When TaC (Fm-3m) is measured, the bulk modulus is 283 GPa (rock salt, single crystal, from measured single-crystal elastic constants). With LDA, we obtain for rocksalt TaC [Fm-3m] a bulk modulus of 361 GPa. Calculations on TaAs [F-43m] with PET-OMat-S (machine-learned potential) yield an energy relative to the I41md structure of 1058 meV/atom. With PBE, we obtain for Zn4InGaO7 [P63/mmc] a formation energy of -1.52 eV per atom. With PBE, we obtain for Co2Cu3Al5 [P4/mmm] a density of 5.811 g/cm³, a mean distance to the nearest neighbour of 2.520 Å, a lattice constant a of 2.887 Å, a lattice constant c of 15.20 Å and a mean distance from the Co site to its 14 nearest neighbours of 2.654 Å. With PBEsol, we obtain for hexagonal WO3 [P6/mmm] (-3% biaxial strain in the (10-10) plane) an energy relative to the unstrained cell of 48.36 meV/atom and a mean in-plane stress, positive in tension of -17.40 GPa. With MACE-MPA-0 (machine-learned potential), we obtain for ordered Hf2.5Ti0.5CN2 [P-3m1] an elastic constant C44 of 171.8 GPa. Calculations on HfTi7N4 [Imm2] (+1.5% shear strain between [010] and [001]) with PET-OMAD-S (machine-learned potential) yield an energy relative to the unstrained cell of -4.079 meV/atom and a shear stress of -0.022 GPa. Calculations on a two-dimensional (2D) nanosheet of Ga2Se2Te (on the lattice of Sb2Se2Te) with PBEsol (remark: doubtful) yield a work function of 5.46 eV.